Calculated properties

Compound	Space group	Theory	Result
trigonal ordered Ba₀.₅Sr₀.₅Ga₂O₄	P-31m	MACE-MPA-0 (machine-learned potential)	VRH shear modulus G 35.65 GPa; Young's modulus E in the Hill approximation 94.10 GPa; C11 141.8 GPa; C12 85.46 GPa; C13 48.80 GPa; C33 138.6 GPa
monoclinic HfSi₃O₈	C2/m	DFT (PBEsol)	VRH shear modulus G 160.6 GPa; Young's modulus E in the Hill approximation 402.9 GPa; Poisson's ratio (Voigt–Reuss–Hill average) 0.254; longitudinal wave speed c_L in a polycrystal 8.956 km s⁻¹; aggregate shear-wave velocity V_S 5.142 km s⁻¹